Simulation summary

| compound | space group | system | functional | remark | result |
|---|---|---|---|---|---|
| Ca2Pd3Bi | R-3m, rhombohedral | - | mBEEF | - | electronic density of states near the Fermi level (within about 0.4 eV) 0.439 states/eV per atom |
| LiNbO3-type LiReO3 | - | neutral Li on the Re site (LiRe), 40 atoms per supercell | HSE06 | - | electronic density of states near the Fermi level (within about 0.4 eV) 0.237 states/eV per atom |
| HfVMo14 | Cmmm | neutral Mo vacancy (site 6 of 6), 32-atom cell | r2SCAN | - | electronic density of states near the Fermi level (within about 0.4 eV) 0.611 states/eV per atom |
| Ba2Al3 | P-1, triclinic | - | r2SCAN | - | electronic density of states near the Fermi level (within about 0.4 eV) 0.553 states/eV per atom |
| Ti5Ga11 | P4mm, tetragonal | Ga-site Cd (CdGa) (site 7 of 7), 4.55% Cd doping | HSE06 | - | electronic density of states near the Fermi level (within about 0.4 eV) 0.283 states/eV per atom |
| PdAl2 | Fm-3m, cubic | Al-site Fe (FeAl), 1/16 substitution | HSE06 | - | electronic density of states near the Fermi level (within about 0.4 eV) 0.347 states/eV per atom; spin polarisation of the electronic states near the Fermi level -1.53 %; net spin magnetic moment per cell 3.31 μB; largest on-site spin moment 3.395 μB |
| TiNbMo5 | Fmm2, orthorhombic | - | r2SCAN | - | electronic density of states near the Fermi level (within about 0.4 eV) 0.779 states/eV per atom |
| Sr2MgGa3Sn4 | P-4m2, tetragonal | neutral missing Sn atom (VSn) (site 3 of 3), 30 atoms per supercell | MS-B86bl | doubtful: a label or description may not fit the structure that was computed | electronic density of states near the Fermi level (within about 0.4 eV) 0.424 states/eV per atom |